Compound	Symmetry	Case	Functional	Remark	Energy of formation [eV]
Rh4CuAl3	R-3m	neutral Al vacancy (8-fold site), 32-atom cell, from the pure elements	OFR2	doubtful: it includes the strain energy of another functional's geometry	3.87
Co$_{5}$Fe$_{2}$Ti	I4/mmm	V$_{\mathrm{Co}}$[0] defect (14-fold site), supercell size: 32 atoms, reference: pure elements	DFT-PBEsol	-	1.96